Calculated properties

With r²SCAN, we obtain for HfCoSi (001) (Pnma, orthorhombic) (10.5 Å thick) a density of states within about 0.2 eV of the Fermi energy of 0.809 states/eV per atom.

Calculations on BaYLiSe3 (P2_1/m, monoclinic) with r²SCAN yield a Hill-averaged shear modulus GH of 25.93 GPa, a VRH-averaged elastic modulus E of 64.83 GPa, a highest phonon frequency at q = 0 for the cell used in the calculation of 402.1 1/cm, a Hill-averaged Poisson ratio of 0.250, a speed of sound (longitudinal, polycrystalline) of 4.093 km s⁻¹ and an isotropic aggregate VS of 2.362 km s⁻¹.

Calculations on Ba3In4Ge2 (010) (C2/m, monoclinic) (9.5 Å thick) with PBEsol yield a density of states within about 0.2 eV of the Fermi energy of 0.598 states/eV per atom.

Calculations on a (10-10) film of La3In2Ge (about 9 Å thick (on the ordered crystal's own axes), with Mg for the outermost In) with r²SCAN yield a calculated band gap Eg of 0.00 eV.

With r²SCAN, we obtain for Sn3Si6C (010) (Imm2, orthorhombic) (5.9 Å thick) an average nearest-neighbor distance of 2.318 Å, a vertical distance between the film's topmost and bottommost nuclei of 4.808 Å and a min. internuclear distance of 1.962 Å.

With HSEsol, we obtain for AuGaSe2 (101) (P4_2/m, tetragonal) (17.6 Å thick) a calculated band gap Eg of 3.01 eV.

Calculations on Sc2VAlO6 (R3) with HSEsol yield a calculated occupied-unoccupied gap of 2.833 eV and a highest spin magnetic moment among all atomic sites of 1.602 μB.

Calculations on substitutional zirconium on the titanium site (Zr_Ti) (13-fold site) in Ti4Rh3Co (P4/mmm, tetragonal) (1/16 substitution) with r²SCAN yield an energy of substitution of 0.44 eV.

With PBEsol, we obtain for a neutral Fe vacancy (next to 2 Fe, 6 Ni and 4 Pt) in Fe4Pt3Ni5 (Pm) (24-atom cell) a mean radial displacement of the defect's first coordination shell (positive outward) of -0.018 Å and a maximum host-atom displacement Δr_max of 0.073 Å.

Calculations on AgIn2Po3At (P1) with HSE06 yield a calculated widest gap in the density of states around EF of 0.480 eV and a calculated occupied-unoccupied gap of 0.480 eV.

Calculations on Nb6MoCr (I4/mmm, tetragonal) with PBEsol yield a density of states within about 0.4 eV of the Fermi energy of 1.130 states/eV per atom.

Calculations on Sb substituting for S in BaLa2S4 (I-42d) (1 in 16) with HISS yield a calculated occupied-unoccupied gap of 0.865 eV, a total spin moment ms of the cell of 1 μB and a highest spin magnetic moment among all atomic sites of 0.365 μB.

Calculations on an atomically thin sheet of InSbTe3 (Pnma, orthorhombic) (4-layer slab) with rVV10 yield an energy of cleavage of 0.32 J m⁻².

Calculations on neutral antisite copper on the hafnium sublattice (Cu_Hf) (14-fold site) in Hf4CuZn3 (P4/mmm, tetragonal) (simulation box of 32 atoms) with HSE06 yield a density of states within about 0.4 eV of the Fermi energy of 0.501 states/eV per atom.

Calculations on Hf2Zr3BN4 (C2/m) with r²SCAN yield a density of states within about 0.4 eV of the Fermi energy of 0.253 states/eV per atom and a mixing energy relative to Hf5BN4 and Zr5BN4 in the I4/m structure of -0.191 meV per atom.

Calculations on the (010) surface of V3Cr (Immm) (8.3 Å film) with vdW-DF-cx yield a work function φ of 4.43 eV.

Calculations on ordered Ga0.2Al0.8N (I-4, tetragonal) with PET-MAD-S 1.6+D3(BJ) (machine-learned potential) yield a volume per atom of 10.5 Å^3/atom.

Calculations on substitutional lithium on the aluminum site (Li_Al) in NbRu2Al (Fm-3m, cubic) (1/8 substitution) with PBEsol yield a density of states within about 0.4 eV of the Fermi energy of 0.378 states/eV per atom.

Calculations on substitutional tungsten on the scandium site (W_Sc) in Sc2C (P-3m1, trigonal) (1/18 substitution) with HSE06 yield a density of states within about 0.4 eV of the Fermi energy of 0.590 states/eV per atom.

Calculations on a (110)-oriented slab of TiNb (approximately 10 Å thick, with Ta on the outermost Nb sites) with LDA yield a work function φ of 4.63 eV.

With PBEsol, we obtain for TiPdSi (P-62m, hexagonal) a min. optical phonon freq. at Γ (imag. as negative) of 105.9 1/cm.

With HSE06, we obtain for substitutional hafnium on the tantalum site (Hf_Ta) (site 3 of 3) in ZrTa5Al2C4 (P-3m1, trigonal) (1/20 substitution) a density of states within about 0.4 eV of the Fermi energy of 0.230 states/eV per atom.

With PBEsol, we obtain for Ta5Rh4Pt (110) (P4/mmm, tetragonal) (8.0 Å thick) a work function φ of 4.60 eV.

Calculations on MnFeAl2 (Fm-3m, cubic) with MACE-MPA-0 (machine-learned potential) yield an E_form of -0.29 eV per atom.